Calculated properties

compound	symmetry	theory	result
monoclinic NaRbSO4	P21/m, No. 11	HSE	calculated least direct gap 7.31 eV; calculated band gap with spin-orbit coupling 7.03 eV
tetragonal Sn2Pt9V	P4/mmm, No. 123	r²SCAN	site moments (V) 1.48 μB
cubic IrFeMnTa	F-43m, No. 216	r²SCAN	reflectance (450 nm) 52 %; reflectance (550 nm) 57 %; reflectance (633 nm) 56 %; reflectance (650 nm) 57 %
monoclinic MnMgTlBr5	C2/c, No. 15	r2SCAN+U+rVV10	hole mass (at 17° from the normal to the bc plane) 1.3 m_e; hole mass (along b) 2.4 m_e; hole mass (at 17° from c) 18 m_e
Al2Te2BrCl	Cm	r2SCAN+rVV10	elastic constant (C46) 1.4 GPa
rhombohedral Pt3Li4Si	R32, No. 155	r²SCAN	field gradient Vzz (Si) 1.69 ×10²¹ V/m²; field gradient's asymmetry (Si) 0.00
monoclinic TaHfSe4	C2/m, No. 12	r2SCAN+rVV10	nearest neighbours (Ta–Se) 2.60 Å; nearest neighbours (Hf–Se) 2.65 Å
rhombohedral Sn3Zn3Sr	R-3m, No. 166	r²SCAN	absorption of a small sphere in water (400 to 700 nm) 10 μm²/μm³; absorption of a small sphere in water (700 to 1350 nm) 3.4 μm²/μm³
monoclinic AmCs4F10	C2/m, No. 12	r²SCAN	net magnetic moment 0.20 μB per atom
monoclinic IrSnGaS2	Cm, No. 8	r²SCAN	bulk over shear modulus 1.84; longitudinal sound speed 4.89 km/s; transverse sound speed 2.75 km/s; mean sound speed 3.06 km/s; Debye temperature 335 K; minimum lattice thermal conductivity 0.79 W/(m K)
orthorhombic PdCuCsF5	Imma, No. 74	r²SCAN	mean electron effective mass 12.00 electron masses
monoclinic FeNiZnLaO6	Cm, No. 8	r2SCAN+U	quadrupole coupling size (Zn) 6.52 MHz; highest NQR line (Zn) 1.93 MHz; field gradient Vzz (Ni) 0.89 ×10²¹ V/m²; field gradient's asymmetry (Ni) 0.38; quadrupole coupling size (Ni) 3.50 MHz; highest NQR line (Ni) 1.79 MHz
monoclinic SnCoLi2O4	P2/m, No. 10	r2SCAN+U	nearest neighbours (Sn–O) 2.04 Å; nearest neighbours (Co–O) 2.11 Å; nearest neighbours (Li–O) 2.13 Å
monoclinic Sn2PtPdHf2	Pm, No. 6	r2SCAN+SOC	valence spin splitting 35 meV; conduction spin splitting 4 meV; conduction spin splitting coefficient α 0.16 eV Å
monoclinic Be6SrON4	C2/c, No. 15	r²SCAN	distance to the next valence band 0.00 eV
monoclinic AlTeS3	P21/c, No. 14	r2SCAN+rVV10	distance to the next valence band 0.00 eV
tetragonal Al2Zr3	P42/mnm, No. 136	r²SCAN	mean interband ε2 from 800 to 2500 nm 32
orthorhombic AlAgLa2S5	Cmc21, No. 36	r²SCAN	distance to the next valence band 0.00 eV
tetragonal Pt8Mn2P	P4/mmm, No. 123	r²SCAN	site moments (Mn) 4.12 μB
orthorhombic Co2AgLiF8	Cmmm, No. 65	r2SCAN+U	electrons per atom (filled shells, Ag 4d) 9.6; band centre from the valence band top (filled shells, Ag 4d) -1.69 eV; electrons per atom (filled shells, Co 3d) 6.7; band centre from the valence band top (filled shells, Co 3d) -5.40 eV; electrons per atom (filled shells, F 2p) 5.7; band centre from the valence band top (filled shells, F 2p) -4.23 eV
tetragonal RuCo4Mn5	P4/mmm, No. 123	r²SCAN	colour CIELAB (L*) 76; colour CIELAB (a*) -1; colour CIELAB (b*) -5; colour CIELAB (C*) 5
triclinic VNb6Ta2	P-1, No. 2	r²SCAN	formation energy 0.02 eV per atom
Fe2InBr6Cl2	P1	HSE	sizes of the largest moments within atomic spheres (Fe) 3.83 μB; sizes of the largest moments within atomic spheres (Cl) 0.23 μB; sizes of the largest moments within atomic spheres (Br) 0.10 μB
orthorhombic SnGaY2Ge	Pmmn, No. 59	r²SCAN	shear modulus 37.3 GPa; Young's modulus 95.7 GPa; Poisson ratio 0.28; density 6.27 g/cm³; hydrostatic bulk modulus 72.5 GPa; universal anisotropy index 1.1
monoclinic IrCuCa3O6	C2/c, No. 15	r²SCAN	hole mass (along b) 1.9 m_e; hole mass (at 43° from the normal to the bc plane) 5.5 m_e; hole mass (at 43° from c) 7.4 m_e
tetragonal GdLiSe2	I41/amd, No. 141	HSE	calculated band gap 2.43 eV
orthorhombic Rb4OIBr	Cmcm, No. 63	r2SCAN+rVV10 shifted to the HSE06 gap	refractive index at 589 nm (along a) 1.69; refractive index at 589 nm (along b) 1.74; refractive index at 589 nm (along c) 1.69
orthorhombic Rh3BaGeB	Cmcm, No. 63	r²SCAN	interband ε2 (0.5 eV) 42; interband ε2 (0.75 eV) 29; interband ε2 (1 eV) 22; interband ε2 (1.25 eV) 23; interband ε2 (1.5 eV) 24; interband ε2 (2 eV) 18
YPt4	Imma	r²SCAN	reflectance (450 nm) 57 %; reflectance (550 nm) 59 %; reflectance (633 nm) 62 %; reflectance (650 nm) 62 %
monoclinic MnN2H6Cl2	C2/m, No. 12	r2SCAN+U+rVV10 shifted to the HSE06 gap	refractive index at long wavelengths 1.68; electronic permittivity 2.83; refractive index at 589 nm 1.70; birefringence at long wavelengths 0.073; birefringence at 589 nm 0.079; Abbe number 46
monoclinic UEuI6	C2/c, No. 15	r2SCAN+rVV10	volume 45.1 Å³ per atom
trigonal AuNiAgF6	P-31c, No. 163	r2SCAN+U	mean electron effective mass 13.00 electron masses